First-principles data

gaseous InH(OMe), name: hydrido(methoxo)indium by ωB97M-V without VV10//ωB97X-D3(BJ) => dipole moment 1.77 D
InGaZnO4 (amorphous), O atom (neighbours Ga at 1.84 Å (which has 4 O), In at 2.06 Å (4 O), In at 2.22 Å (6 O); 2.46 Å from the defect) at an O vacancy (charge +2; the missing O was bonded to 2 In and 1 Ga; nearest metals Ga at 2.1 Å, In at 2.5 Å, In at 2.5 Å, Ga at 2.6 Å and Ga at 3.3 Å), broadening = 1 eV, energy calibrated to expt. ZnO peak by r2SCAN with half a core hole (remark: such values missed their lab check; a learned potential made the glass) => E_onset (O K-edge, σ = 0.25 Mb) 531.52 eV, centroid energy of the O K-edge absorption spectrum between 528 and 548 eV 538.41 eV, position of the 1st of 2 absorption peaks at the O K edge 536.5 eV, energy of the 2nd of 2 maxima in the oxygen K-edge X-ray absorption spectrum 540.3 eV
rhombohedral Ni9Ti2Zr (R-3m), r2SCAN-optimized geometry by HSE06 + Boltzmann transport with a constant mean free path (remark: the same calculation in r2SCAN missed its lab check; the mean Hall coefficient's sign depends on the scattering that is assumed; so anisotropic that a polycrystal's value can lie far from the mean) => normal Hall coefficient at 295 K (low field along a, negative for n-type conduction) -10.6 ×10⁻¹⁰ m³/C, ordinary part of the weak-field Hall coefficient at 295 K for H//c (RH < 0 if electron-like) 15.7 ×10⁻¹⁰ m³/C, direction-averaged initial slope dρ_H/dB of the ordinary Hall resistivity at 295 K (negative if electron-like) -1.85 ×10⁻¹⁰ m³/C
gaseous CdMe2, name: dimethylcadmium by ωB97M-V//ωB97X-D3(BJ) => energy change on structural relaxation of the cation after vertical ionization -0.43 eV
N-covered Cu(110) at a coverage of 2.8 N atoms/nm², starting from the clean surface, A = 0.72 nm² per surface cell by r2SCAN+rVV10 => mean Bader charge of added N bonded to 4 Cu -1.14 e, mean N-Cu bond length for added nitrogen bonded to 4 Cu 1.857 Å
ZnF2 (bulk) (P42/mnm), etch reaction ZnF2(s) + 2 HCOOH(g) → Zn(HCOO)2(g) + 2 HF(g) by rev-vdW-DF2//r2SCAN+rVV10 (remark: only r2SCAN+rVV10 has a lab check's verdict) => overall reaction energy per atom removed 1.83 eV
Cl-terminated Si(001)-(2×1), reaction SiH4(g) + Cl* → SiH3* + HCl(g) (exchange with a surface group; the two bonds swap partners) at a surface Si atom, lateral cell area of 2.36 nm² by HSE06-D3(BJ)//r2SCAN+rVV10 (remark: not checked against measurements; other bonds change too) => activation barrier relative to the adsorbed state 1.86 eV, ΔETS with reactants at infinite separation as reference 1.70 eV, reverse reaction barrier relative to the adsorbed product state 1.13 eV
amorphous In-Ga-Zn oxide (In:Ga:Zn = 3:1:2), H atom (neighbours Ga at 1.73 Å (which has 3 O), Zn at 1.79 Å (3 O); nearest O at 2.71 and 2.75 Å) at an O vacancy holding one H (charge -1; as H on metal; the missing O was bonded to 1 In, 1 Ga and 2 Zn; nearest metals Zn at 1.9 Å, Ga at 1.9 Å, Zn at 2.4 Å, In at 3.2 Å and Ga at 3.4 Å) by LAK on r2SCAN geometries (remark: such values missed their lab check, which had only other elements; a learned potential made the glass; it may ionize in a larger cell; metals trap two of the electrons, and in HSE06 such forms are almost never as stable as charge +1) => ²H quadrupole coupling C_Q (eQV_zz/h) 0.045 MHz, quadrupolar asymmetry 0.59
clean NiSi(010) (Pnma setting, b the shortest axis), surface Si atom (bonded to 4 Ni, and to O of the adsorbate; 0.2 Å above the adsorbate-free surface's top heavy atom) beside intact adsorbed Co(CO)3(NO), surface concentration Γ = 0.89 nm⁻² by PBEsol ΔSCF on r2SCAN+rVV10 geometries (remark: its lab check passed, but had no case like this; the thin slab distorts; the surface is metastable, as it has a lower form; partly dissociated, with a bond stretched by over 18%; a bond of the surface opens) => Si 2p3/2 BE (vs. EF, one-point calibration to experiment) 100.13 eV, ΔBE(Si 2p3/2) vs. the substrate peak 0.37 eV
pseudomorphic Al0.25Ga0.75N on GaN(0001), Ga atom (bonded to 4 N at 1.95 to 1.96 Å; 1.6 Å into the Al0.25Ga0.75N from the interface at the Ga face (0001) of GaN) in a stack by PBEsol ΔSCF on HSE06 geometries (remark: atoms' shifts narrowly missed their lab check; one small model of the interface; the alloy is an ordered stand-in; includes this model's interface dipole) => Ga 2p binding energy shift relative to the average inside the GaN layer 0.11 eV, initial-state Ga 2p binding-energy shift with respect to the average line position in the GaN interior 0.09 eV, Ga 2p final-state shift vs. the mean BE inside the GaN layer 0.02 eV
structural model 3 of SiO2 on (001)-oriented Si, Si atom (bonded to 2 O at 1.65 to 1.66 Å and 2 Si at 2.31 to 2.35 Å; 0.7 Å from the defect's centre; 0.9 Å into the Si from the interface) at a regular Si-Si bond with added F (charge -1; 0.4 Å into the Si from the interface) in a stack by HSE06 ΔSCF (remark: atoms' shifts narrowly missed their lab check; one small model of the interface; the passivant doesn't stay bonded at the defect; the named bond stays whole, and another breaks; the frozen core made Si's shifts 12% too large in test molecules) => Si 2p binding energy shift with respect to the same atom without the defect -0.36 eV
hexagonal Ru (P63/mmc), freestanding (10-10) thin film (t = 0.7 nm), 6 atomic layers, Ru termination top and bottom, bulk-truncated d12 = 0.78 Å by r2SCAN meta-GGA (remark: this method missed its lab check on elements' work functions; magnetic here, unlike the bulk, perhaps spuriously) => work function Φ 4.79 eV
gas-phase dissociative electron attachment e⁻ + i-C3F7I → CF3CICF3 + F⁻, parent molecule: heptafluoro-2-iodopropane by B2GP-PLYP-D3(BJ)//ωB97X-D3(BJ) (remark: not checked against measurements) => thermochemical threshold at 0 K 0.96 eV
low quartz (SiO2), nitrogen–magnesium defect pair (N_O–Mg_Si), charge -1, spin 1, about C1 symmetry, nucleus: Si with 3 O at 1.60 Å and 1 N at 1.76 Å, 1.76 Å from the atom with the most spin by HSE06 hybrid DFT => local spin population from Voronoi analysis 0.022 electrons, l = 0 projected spin population in the atom's PAW sphere -0.007 electrons, p-projected spin magnetization within the atom's PAW sphere -0.010 electrons, integrated d spin density inside the atomic PAW sphere 0.013 electrons
a-TiO2 surface terminated by OH (4.1 nm⁻²), with Ru(PhEt)(Et-chd) anchored through Ru to the O of a surface O-H group whose H has moved to the Et-chd ligand, reaction Ru(PhEt)(Et-chd·H)* + H2 → RuH(PhEt)* + Et-chd·H2, 1.46 nm² supercell, gas pressure 10 Pa by transition-state theory on rev-vdW-DF2//r2SCAN+rVV10 (remark: not checked against measurements; a higher saddle may lie on the way; a lower path may exist; one patch of a glass that a learned potential made; the precursor's own reaction is doubtful; the saddle may be that of another motion; with estimated vibrations) => common logarithm of the forward reaction rate coefficient (per second, from the adsorbed state) at 250 °C -1.7
silicon oxidation by aqueous H2O2 in the cluster approximation (Si-Si bond of SiH2(OH)-Si(OH)3), microsolvated by 3 additional H2O, c(etchant) = 1 mol/L, oxidation in multiple steps by r2SCAN-D4/SMD//B3LYP-D4 (remark: this method missed its lab check; the change with temperature is unreliable) => decadic logarithm of the Eyring–Polanyi rate per bond in s⁻¹ at 80 °C with etchant at 1 mol dm⁻³ 2.1